DFT results

1. CuNiF5 (P-1): r2SCAN+U Cu 3d projected DOS at the Fermi level (states/eV per Cu atom) 0.064, Ni 3d projected DOS at the Fermi level (states/eV per Ni atom) 0.40, F 2p projected DOS at the Fermi level (states/eV per F atom) 0.12
2. Sc5Mg2Ir2In (P4/mbm): r2SCAN meta-GGA Sc 3d projected DOS at the Fermi level (states/eV per Sc atom) 0.96, Ir 5d projected DOS at the Fermi level (states/eV per Ir atom) 0.18, In 5s projected DOS at the Fermi level (states/eV per In atom) 0.018, In 5p projected DOS at the Fermi level (states/eV per In atom) 0.54
3. Zr3As2P (Immm): r2SCAN meta-GGA Zr 4d projected DOS at the Fermi level (states/eV per Zr atom) 0.76, As 4s projected DOS at the Fermi level (states/eV per As atom) 0.012, As 4p projected DOS at the Fermi level (states/eV per As atom) 0.14, P 3p projected DOS at the Fermi level (states/eV per P atom) 0.079
4. P1 S5 Sc6 (C2/m, No. 12): r2SCAN meta-GGA Sc 3d projected DOS at the Fermi level (states/eV per Sc atom) 0.76, P 3p projected DOS at the Fermi level (states/eV per P atom) 0.048, S 3p projected DOS at the Fermi level (states/eV per S atom) 0.059
5. La3NiSn2 (Pnma): r2SCAN meta-GGA La 5d projected DOS at the Fermi level (states/eV per La atom) 0.40, La 4f projected DOS at the Fermi level (states/eV per La atom) 0.040, Ni 3d projected DOS at the Fermi level (states/eV per Ni atom) 0.22, Sn 5s projected DOS at the Fermi level (states/eV per Sn atom) 0.006, Sn 5p projected DOS at the Fermi level (states/eV per Sn atom) 0.20
6. Ag2MnSbS4 (Pmn21): r2SCAN meta-GGA Ag 4d projected DOS at the Fermi level (states/eV per Ag atom) 0.031, Mn 3d projected DOS at the Fermi level (states/eV per Mn atom) 0.069, Sb 5s projected DOS at the Fermi level (states/eV per Sb atom) 0.037, Sb 5p projected DOS at the Fermi level (states/eV per Sb atom) 0.020, S 3p projected DOS at the Fermi level (states/eV per S atom) 0.084
7. Al1 V6 W2 (C2/m, No. 12): r2SCAN meta-GGA V 3d projected DOS at the Fermi level (states/eV per V atom) 1.06, W 5d projected DOS at the Fermi level (states/eV per W atom) 0.54, Al 3p projected DOS at the Fermi level (states/eV per Al atom) 0.39
8. Ho4 In20 Ni11 (C2/m, No. 12): r2SCAN meta-GGA Ho 5d projected DOS at the Fermi level (states/eV per Ho atom) 0.50, Ni 3d projected DOS at the Fermi level (states/eV per Ni atom) 0.49, In 5s projected DOS at the Fermi level (states/eV per In atom) 0.037, In 5p projected DOS at the Fermi level (states/eV per In atom) 0.22